Q: What does GGA-PBEsol give for (0001) cleavage through a layer of interstitial H in Co [#194] (H coverage 4.78 atoms nm⁻² or 1 per 4 primitive 1×1 cells, no net cell charge, cleavage through a 1.98 Å interlayer gap)?
A: The change in the relaxed work of separation per H atom (its segregation energy from the crystal to the new surface, negative if it embrittles) is -0.62 eV and the relative change in the relaxed work of separation (from the pure crystal's) is -9.4 %.

Q: What does PBEsol on rescaled r²SCAN geometries give for cleavage through a sheet of interstitial H in the (10-10) plane of AlN [P63mc] (wurtzite structure, 12.95 H per nm² or 2 per primitive cell of the plane, neutral cell, cut between atomic planes 1.79 Å apart, with Al and N outermost on both sides) (remark: not checked against measurements; may depend on the slab's thickness; the guests' form in the crystal is probably only metastable)?
A: The change in the relaxed work of separation per H atom (its segregation energy from the crystal to the new surface, negative if it embrittles) is -2.01 eV, the relative change in the relaxed work of separation (from the pure crystal's) is -88.6 % and the relaxed work of separation (both faces together) is 0.533 J/m².

Task: estimate the r²SCAN result for (10-10) cleavage through a layer of interstitial H in Si₃N₄ [#176] (β-Si₃N₄ structure, H areal density 4.53 nm⁻² (1 per primitive 2D cell), charge-neutral cell, cleaved at an interlayer spacing of 1.24 Å, both surfaces Si-terminated) (remark: not checked against measurements; may depend on the slab's thickness).
Answer: change in the relaxed work of separation per H atom (its segregation energy from the crystal to the new surface, negative if it embrittles) -4.61 eV, relative change in the relaxed work of separation (from the pure crystal's) -67.9 % and relaxed work of separation (both faces together) 1.582 J/m²

Task: estimate the RPBE on rescaled r²SCAN geometries result for (111) cleavage through a layer of interstitial H in Ir [#225] (H coverage 3.91 atoms nm⁻² or 1 per 4 primitive 1×1 cells, no net cell charge, cleavage through a 2.22 Å interlayer gap).
Answer: change in the relaxed work of separation per H atom (its segregation energy from the crystal to the new surface, negative if it embrittles) -1.50 eV and relative change in the relaxed work of separation (from the pure crystal's) -22.1 %

Task: estimate the r²SCAN result for (111) cleavage through a layer of interstitial H in Cu [#225] (H coverage 9.04 atoms nm⁻² or 1 per 2 primitive 1×1 cells, no net cell charge, cleavage through a 2.06 Å interlayer gap).
Answer: change in the relaxed work of separation per H atom (its segregation energy from the crystal to the new surface, negative if it embrittles) -0.75 eV and relative change in the relaxed work of separation (from the pure crystal's) -34.8 %

Task: estimate the r²SCAN result for (0001) cleavage through a layer of interstitial H in Ru [#194] (H coverage 3.95 atoms nm⁻² or 1 per 4 primitive 1×1 cells, no net cell charge, cleavage through a 2.13 Å interlayer gap).
Answer: change in the relaxed work of separation per H atom (its segregation energy from the crystal to the new surface, negative if it embrittles) -1.00 eV and relative change in the relaxed work of separation (from the pure crystal's) -11.1 %

Q: What does r²SCAN give for cleavage through a sheet of interstitial H in the (111) plane of Al [Fm-3m] (4.84 H per nm² or 1 per 3 primitive cells of the plane, neutral cell, cut between atomic planes 2.30 Å apart)?
A: The change in the relaxed work of separation per H atom (its segregation energy from the crystal to the new surface, negative if it embrittles) is -0.60 eV and the relative change in the relaxed work of separation (from the pure crystal's) is -24.7 %.

Task: estimate the r²SCAN result for (111) cleavage through a layer of interstitial H in Rh [#225] (H coverage 4.0 atoms nm⁻² or 1 per 4 primitive 1×1 cells, no net cell charge, cleavage through a 2.19 Å interlayer gap).
Answer: change in the relaxed work of separation per H atom (its segregation energy from the crystal to the new surface, negative if it embrittles) -0.86 eV and relative change in the relaxed work of separation (from the pure crystal's) -12.1 %

Task: estimate the r²SCAN+rVV10 on r²SCAN geometries result for (100) cleavage through a layer of interstitial H in Mo [#229] (H areal density 10.07 nm⁻², i.e. 1 per 2D primitive cell, uncharged cell, interlayer spacing 1.58 Å at the cut) (remark: may depend on the slab's thickness; r2SCAN probably overstates the clean faces' magnetism).
Answer: change in the relaxed work of separation per H atom (its segregation energy from the crystal to the new surface, negative if it embrittles) -1.25 eV and relative change in the relaxed work of separation (from the pure crystal's) -26.3 %